First-principles data

bare Si(001)-2×1, gain peak (mostly the scissor of PH2 bonded to Ge) in the infrared difference spectrum (after less before, reacting groups only, field normal to the surface, 20 cm-1 line width) of the step PH3(g) → PH2* + H* (at the two atoms of one dimer (bare Ge and bare Ge)), 2.4 nm² cell by r2SCAN+rVV10 (remark: not checked against measurements; this method's intensities are noisy on Si and Ge, and weak ones by twofold or more; the product may have lower forms) → gain in integrated IR intensity per cell, taken as that of one line of matching height 1.1 km/mol
substitutional Mo on the Hf site in freestanding 1T-HfS$_{2}$ monolayer by rev-vdW-DF2 (remark: such values missed their lab check) → (+/2+) CTL above the VBM -0.26 eV, (+/2+) CTL below the CBM 1.48 eV, (+2/+1) charge transition level relative to the vacuum level -6.77 eV, (0/+) CTL above the VBM 0.17 eV, (0/+) CTL below the CBM 1.05 eV, (+1/0) charge transition level relative to the vacuum level -6.35 eV
tetragonal rutile tin(IV) oxide, nitrogen substituting for oxygen, charge -1 by PBEsol (partly with r2SCAN force constants) + T-matrix (remark: not checked against measurements; the defect's scattering is probably a little low; a weak resonance can come from the cell's size) → resonant frequency of phonon–defect scattering 2.9 THz
LiRuIn2 (space group Fm-3m), r2SCAN structure by LAK → mean Fermi velocity v$_{F}$ 7.51 ×10⁵ m/s
two-atom system of uncharged B and K in free space, lowest electronic state found, relative to the separate atoms by scalar-relativistic PBE0 (remark: not checked against measurements) → interaction energy ΔE$_{int}$ at 0.7 Å 115.6 eV, interaction energy ΔE$_{int}$ at 0.8 Å 72.53 eV, interaction energy ΔE$_{int}$ at 0.9 Å 45.24 eV, interaction energy ΔE$_{int}$ at 1 Å 28.53 eV, interaction energy ΔE$_{int}$ at 1.1 Å 18.42 eV, interaction energy ΔE$_{int}$ at 1.2 Å 12.29 eV
methylated amorphous SiO2 (a model of SiOCH), with 2.8 Si-CH3 and 1.4 OH per nm², carrying the product of O-H* + Ru(cymene)(chd) → O-Ru(cymene)(chd·H)*, H2 adsorbed, 1.45 nm² cell by r2SCAN+rVV10 (remark: one patch of a glass that a learned potential made; the slab may have a lower form) → supercell dipole moment change due to adsorption, positive when the positive end points to the vacuum -0.01 e Å, shift in the adsorption energy due to zero-point vibrations 0.05 eV, harmonic adsorption entropy at 250 °C and 1 bar -74 J/(mol K)
3C-carborundum, beryllium substituting for silicon, charge -1, 1 unpaired electron, no free-carrier scattering, 1e20 defects/cm³ by r2SCAN + T-matrix and Boltzmann transport (remark: this method missed its lab check on dopants that give free carriers; leaves out scattering by the defect's spin or reorientation; may not be converged in the phonon mesh) → phonon thermal conductivity at 300 K with the defect's mass mismatch but unchanged force constants 419 W m-1 K-1
interstitial O in amorphous InGaZnO4 of low density (5.53 g/cm³), at a site where it rests at charge 0 as a peroxide ion, with O bonded to Zn at 1.89 Å, In at 2.10 Å, and O bonded to Ga at 1.88 Å, Zn at 2.13 Å, Fermi level at the conduction band minimum, against ½O2 by HSE06 (relaxed in HSE06) (remark: a learned potential made the glass; not checked against measurements, and a related check on crystals missed; one site in one model; includes a lasting rearrangement of the glass) → E$_{f}$ (q = -1) 0.53 eV, E$_{f}$ (q = -2) -0.68 eV